DFT results

Q: What does r2SCAN+rVV10 give for a free-standing (011) slab of polar orthorhombic (Pca21) Hf₀.₅Zr₀.₅O₂ with 8 cation layers (polar axis c, Hf and Zr in alternate planes, at +3% biaxial strain, bare, faces named by its polarization as cut) (remark: not checked against measurements; the film left that phase as it relaxed, and what it became depends on the search)?
A: The mean cation Bader charge in cation layer 7 (counted from the polarization's positive face) is 2.63 e and the mean cation Bader charge in cation layer 8 (counted from the polarization's positive face) is 2.61 e.

Task: estimate the PBEsol result for rs-Al₀.₆₇Sc₀.₃₃N doped with 12.5% O (anion-site basis) and containing 4.17% compensating cation vacancies (cation-site basis) (stress-free, one quasi-random Al30Sc16N42O6 cell) (remark: not checked against measurements).
Answer: lattice constant a 4.209 Å

Task: estimate the detailed balance with unit sticking on r2SCAN+rVV10//rev-vdW-DF2 result for CH₃CHCH₂ on the (110) surface of molybdenum (remark: the same calculation in rev-vdW-DF2 missed its lab check on binding energies).
Answer: log10 of the desorption rate constant in s⁻¹ (200 °C) -3.4, log10 of the desorption rate constant in s⁻¹ (300 °C) 0.3 and log10 of the desorption rate constant in s⁻¹ (400 °C) 2.8

Task: estimate the r2SCAN+rVV10 result for the reaction SiCl3* → SiCl2* + Cl* (decomposition of an adsorbed fragment; the group's Cl moves to a surface Si atom that is two bonds from its site, and its Si atom bonds to a surface Ge atom that is two bonds from its site) at the two atoms of one dimer (Si-SiCl3 and Si-Cl) on otherwise adsorbate-free Si₀.₅Ge₀.₅(001) 2×1 surface, epitaxially strained to Si (−2.0%) (2.36 nm² cell) (remark: a state with two lone dangling bonds may have a lower, spin-polarized form; one random arrangement of the alloy; the reference surface relaxed to a lower form).
Answer: zero-point correction to the reaction energy 0.01 eV

Q: What does harmonic transition-state theory on rev-vdW-DF2 give for *CCN → *C2 + *N on RuAl(100) (Al-terminated) (remark: this method missed its lab check on barriers; a much lower path may exist)?
A: The log10 of the forward rate constant in s⁻¹ (200 °C) is -11.7, the log10 of the forward rate constant in s⁻¹ (300 °C) is -7.4, the log10 of the forward rate constant in s⁻¹ (400 °C) is -4.4 and the log10 of the backward rate constant in s⁻¹ (300 °C, per site at unit coverages) is -4.6.

Q: What does r2SCAN-D4/SMD//B3LYP-D4 give for the Ge(OH)₃-OGe(OH)₃ + 2 HF reaction (aqueous, Ge-O cleavage, GeO₂ cluster model) (3 further explicit waters, etchant at 1 mol/L, its parts already together, associative path) (remark: this method missed its lab check)?
A: The Gibbs energy of the reactant complex relative to the separated reactants (25 °C) is 7.7 kJ/mol, the Gibbs energy of the first transition state relative to the separated reactants (Ge-F forms and 2 H transfers, 25 °C) is 20.5 kJ/mol, the Gibbs energy of the first intermediate relative to the separated reactants (adduct, 25 °C) is 4.4 kJ/mol, the Gibbs energy of the second intermediate relative to the separated reactants (adduct, 25 °C) is 1.1 kJ/mol, the Gibbs energy of the third transition state relative to the separated reactants (Ge-O breaks, 25 °C) is 16.5 kJ/mol and the Gibbs energy of the product complex relative to the separated reactants (25 °C) is -12.8 kJ/mol.

Q: What does optB88-vdW//rev-vdW-DF2 give for SiH₂I/C54-TiSi₂(111) (Si-terminated) (remark: the same calculation in rev-vdW-DF2 missed its lab check)?
A: The formation energy (against SiH4(g), HI(g) and H2(g)) is -1.46 eV.

Task: estimate the harmonic transition-state theory on r2SCAN+rVV10//rev-vdW-DF2 result for the H-elimination step cyclo[C(CHCH₂)CCCHCH]* → cyclo[C(CHCH)CCCHCH]* + H* on an Ru(101̄5) slab (remark: the same calculation in rev-vdW-DF2 missed its lab check on barriers).
Answer: log10 of the forward rate constant in s⁻¹ (200 °C) 8.2, log10 of the forward rate constant in s⁻¹ (300 °C) 9.0, log10 of the forward rate constant in s⁻¹ (400 °C) 9.5 and log10 of the backward rate constant in s⁻¹ (300 °C, per site at unit coverages) 5.2

Task: estimate the r2SCAN result for polar orthorhombic (Pca21) ZrO2 with Ba on 6.25% of the cation sites and compensating vacancies on 3.12% of the O sites ((001) film at +2% biaxial strain, one quasi-random Zr30Ba2O62 cell, single domain, axis 1 the long one and 3 along the polarization as counted from fluorite) (remark: not checked against measurements).
Answer: elastic constant C44 62 GPa, elastic constant C55 43 GPa and elastic constant C66 38 GPa

Q: What does rev-vdW-DF2 give for an ordered monolayer of the silanetriol C10H7F17O3Si (O-H* + R-Si(OH)3 → O-Si(OH)2R* + H2O, R = 1H,1H,2H,2H-perfluorodecyl) on hydroxylated α-Al2O3(0001), with 15.3 bridging OH per nm² (3.41 molecules per nm², 2 per cell) (remark: the silanes aren't cross-linked)?
A: The number of gauche bonds in the tails is 0 per cell, the mean number of bonds to the surface is 1 per molecule and the mean bond length from the molecule's Si to the surface's O is 1.65 Å.

Q: What does optB88-vdW//rev-vdW-DF2 give for the reaction [RhCl(PF3)2]2(g) → 2 Rh(s) + 4 PF3(g) + Cl2(g) (remark: this method missed its lab check, putting depositions too far uphill)?
A: The electronic reaction energy is 3.93 eV, the reaction free energy with each gas at 1 bar (200 °C) is 0.62 eV, the reaction free energy with each gas at 1 bar (300 °C) is 0.00 eV and the reaction free energy with each gas at 1 bar (400 °C) is -0.61 eV.

Task: estimate the PBEsol + defect scattering theory result for interstitial Al (Alᵢ) in Al₆Re in Cmcm (remark: not checked against measurements; only the initial slope, as a whole at.% may add far less; a host atom left its site as it relaxed; another form has nearly the same energy).
Answer: residual resistivity in the dilute limit (averaged over directions) 57.8 μΩ cm per at.%

Q: What does HSE06 on r2SCAN geometries give for a Ga atom (bonded to 4 O; 3.07 Å from the defect) at an O vacancy holding two H (charge 0; as two H on metals; the missing O was bonded to 4 Ga; nearest metals Ga at 1.6 Å, Ga at 2.1 Å, Ga at 2.3 Å, Ga at 2.3 Å and Ga at 3.2 Å) in a-InGaO (In:Ga = 1:2) (remark: such values missed their lab check; a learned potential made the glass)?
A: The quadrupole coupling C_Q of ⁷¹Ga is -18.7 MHz.

Task: estimate the ωB97M-V/SMD//B3LYP-D4 result for the aqueous cleavage of the In-N bond of InCl2(H2O)-NH2 (a cluster model of InN) by HCl (3 further explicit waters, etchant at 1 mol/L, its parts already together, a path on which the metal first binds the new group) (remark: this method missed its lab check; includes the metal's uptake of water; the metal may hold too few waters).
Answer: Gibbs energy of the reactant complex relative to the separated reactants (25 °C) -60.9 kJ/mol, Gibbs energy of the first transition state relative to the separated reactants (In-Cl forms, 25 °C) -34.5 kJ/mol, Gibbs energy of the intermediate relative to the separated reactants (with the bond whole and a new group other than water on the metal, 25 °C) -68.3 kJ/mol, Gibbs energy of the second transition state relative to the separated reactants (In-N breaks, 25 °C) -18.9 kJ/mol and Gibbs energy of the product complex relative to the separated reactants (25 °C) -49.1 kJ/mol

Task: estimate the r2SCAN-D4//ωB97X-D3(BJ) result for the gas-phase insertion pathway from CuI + SiH₂ to Cu(SiH₂I) (remark: the same calculation in ωB97M-V missed its lab check on transition metals' reaction enthalpies).
Answer: reaction enthalpy at 298 K -242.5 kJ/mol

Q: What does CCSD(T)//ωB97X-D3(BJ) give for the gas-phase dissociative ionization e⁻ + InClBr2 → InBr2 + Cl⁺ + 2 e⁻ (remark: not checked against measurements)?
A: The thermochemical threshold energy at 0 K is 16.54 eV.

Q: What does PBE0-D3(BJ)//ωB97X-D3(BJ) give for gas-phase ZrH₃(SH) fragmenting into ZrH₂(SH) and atomic hydrogen (remark: not checked against measurements)?
A: The bond dissociation energy at 0 K is 2.91 eV.

Q: What does HSE06 ΔSCF on r2SCAN+rVV10 geometries give for a Ga atom (bonded to 3 C, and to N of the surface) of intact adsorbed GaMe3 on β-Si₃N₄(0001) surface with 6.0 NH₂ and 6.0 NH groups per nm² (coverage 0.67 per nm²) (remark: not checked against measurements)?
A: The core-level Ga 2p3/2 binding-energy shift (relative to Ga bonded to 3 C in gaseous GaMe3) is -3.13 eV.

Q: What does LAK on r2SCAN geometries give for a Zn atom (bonded to 4 O; 2.26 Å from the defect) at interstitial H (charge -1; as a hydroxyl; nearest metals Zn at 2.2 Å, Zn at 2.3 Å, In at 2.5 Å, In at 2.6 Å and In at 2.6 Å) in a-InZnO (In:Zn = 1:3) (remark: such values missed their lab check; a learned potential made the glass; it may ionize in a larger cell; metals trap two of the electrons, and in HSE06 such forms are almost never as stable as charge +1; includes a lasting rearrangement of the glass)?
A: The quadrupole coupling C_Q of ⁶⁷Zn is 9.8 MHz.

Task: estimate the rev-vdW-DF2 result for Al6 supported on 4H-SiC(0001) with one H bonded to every surface Si atom (lowest form found, unreacted with the surface) (remark: the same calculation in r2SCAN+rVV10 missed its lab check; a larger cell may hold a lower, longer shape).
Answer: binding energy per atom against isolated adatoms (positive if bound) 1.61 eV, energy per atom relative to the bulk metal 1.34 eV, binding energy per atom against free atoms (positive if bound) 2.01 eV, energy to split into adsorbed clusters of 4 and 2 atoms 3.24 eV and energy to split into adsorbed clusters of 3 and 3 atoms 3.83 eV

Task: estimate the HSE06 result for a complex of an interstitial H atom and a lattice vacancy (Hᵢ–V(Si)) in diamond cubic Si in Fd3̄m (charge 0, spin 1/2, about Cs symmetry, nucleus: Si with 4 Si at 2.36 Å, 3.8 Å from the atom with the most spin) (remark: the isotropic part lacks core polarization).
Answer: isotropic ²⁹Si hyperfine coupling a -27.5 MHz and axial ²⁹Si hyperfine coupling b (A∥ = a + 2b) -4.80 MHz

Task: estimate the ωB97M-V/SMD//B3LYP-D4 result for the aqueous cleavage of the Ge-O bond of GeH3-OH by H2O2 (keeping its O-O bond) (3 further explicit waters, etchant at 1 mol/L, an alternative to the lowest path found, associative path) (remark: this method missed its lab check; rough, as a constrained structure stands in for a saddle).
Answer: Gibbs energy barrier at 25 °C (largest rise from the reactants or any minimum reached first) 92.6 kJ/mol

Task: estimate the r2SCAN ΔSCF on HSE06 geometries result for a Si atom (bonded to 2 O at 1.60 to 1.61 Å and 2 N at 1.69 to 1.73 Å; 0.8 Å into the amorphous SiO2 from the interface) in a stack of crystalline Si(110) with a nitrided SiO₂ overlayer (remark: atoms' shifts narrowly missed their lab check; one small model of the interface; the frozen core made Si's shifts 12% too large in test molecules; includes this model's interface dipole).
Answer: core-level Si 2p binding-energy shift (relative to the mean line inside the Si) 2.54 eV

Task: estimate the HSE06 result for a complex of a Mg atom occupying a Hf lattice site and a F atom occupying an O lattice site (Mg(Hf)–F(O)) in m-HfO₂ (in its lowest form at each charge) (remark: not checked against measurements).
Answer: change in formation energy at a hydrostatic volume change of -1.5% (charge -1, Fermi level at the valence band top) 18 meV, change in formation energy at a hydrostatic volume change of +1.5% (charge -1, Fermi level at the valence band top) -4 meV, change in formation energy at -2% biaxial strain in the (001) plane (charge -1, Fermi level at the valence band top) 14 meV, change in formation energy at +2% biaxial strain in the (001) plane (charge -1, Fermi level at the valence band top) -32 meV, change in formation energy at -1% strain under uniaxial stress along [100] (charge -1, Fermi level at the valence band top) 46 meV and change in formation energy at +1% strain under uniaxial stress along [100] (charge -1, Fermi level at the valence band top) -47 meV

Task: estimate the transition-state theory on ωB97M-V//r2SCAN+rVV10 result for the reaction OH* + PhPO3H2 → C6H6O3P* + H2O (PhPO3H2 = phenylphosphonic acid) on a-SiO₂ (4.1 OH/nm²) (1.45 nm² cell, gas at 10 Pa) (remark: not checked against measurements; one patch of a glass that a learned potential made; the slab has a lower form).
Answer: Arrhenius activation energy of desorption of the gaseous product (250 °C) 0.55 eV and log10 of the rate constant of desorption of the gaseous product in s⁻¹ (250 °C) 10.0

Q: What does r2SCAN + Boltzmann transport with a constant mean free path give for fcc Ir (r2SCAN structure) (remark: this method missed its lab check; the mean Hall coefficient's sign depends on the scattering that is assumed; the bands' parts of the mean Hall coefficient nearly cancel, so unequal scattering could change even its sign)?
A: The ordinary weak-field Hall coefficient at 295 K (negative if electron-like) is -0.111 ×10⁻¹⁰ m³/C.

Q: What does r2SCAN+rVV10//rev-vdW-DF2 give for the surface dissociation step CH₃C(CH)N* + * → CH₃C(C)N* + H* on Al/Ni-terminated NiAl(110) (remark: the same calculation in rev-vdW-DF2 missed its lab check)?
A: The activation barrier from the adsorbed reactant is 1.00 eV.

Q: What does optB88-vdW//rev-vdW-DF2 give for CHCCHCHC adsorbed on W(110) (remark: the same calculation in rev-vdW-DF2 missed its lab check)?
A: The formation energy (against CH4(g) and H2(g)) is 3.00 eV.

Task: estimate the optB86b-vdW result for a 4-layer stack of BN in Ab Ca Ab Bc stacking (sites lettered from the bottom, anions in capitals) (remark: not checked against measurements).
Answer: lattice constant (fixed at the lone layer's) 2.510 Å, interlayer binding energy (per interface) 25.34 meV/Å², electrostatic potential step (vacuum above minus below) 145.8 mV and out-of-plane 2D polarization (positive upward) 1.291 pC/m

Task: estimate the scalar-relativistic MP2 result for a two-atom system of uncharged Te and Xe in free space (lowest electronic state found, head-on collision, by centre-of-mass energy) (remark: not checked against measurements).
Answer: distance of closest approach (at 1 eV) 2.645 Å, distance of closest approach (at 3 eV) 2.260 Å, distance of closest approach (at 10 eV) 1.950 Å, distance of closest approach (at 30 eV) 1.656 Å, distance of closest approach (at 100 eV) 1.317 Å and distance of closest approach (at 300 eV) 1.027 Å

Task: estimate the r2SCAN result for an In atom (with a share of the trapped electrons; neighbours O at 2.08, 2.11, 2.14 and 2.15 Å; nearest metal In at 2.96 Å; 1.88 Å from the defect) at an O vacancy (charge 0; the missing O was bonded to 3 In; nearest metals In at 1.7 Å, In at 1.9 Å, In at 2.0 Å, Zn at 3.1 Å and Zn at 3.4 Å) in low-density amorphous InGaZnO₄ (4.75 g/cm³) (remark: such values missed their lab check, which had only other elements; a learned potential made the glass).
Answer: quadrupole coupling C_Q of ¹¹⁵In 124 MHz and field-gradient asymmetry η 0.61

Task: estimate the r2SCAN+rVV10 result for Co_Mo in free-standing monolayer 2H-MoSe₂ (remark: not checked against measurements).
Answer: formation energy when neutral (from hcp Co and bcc Mo) 3.44 eV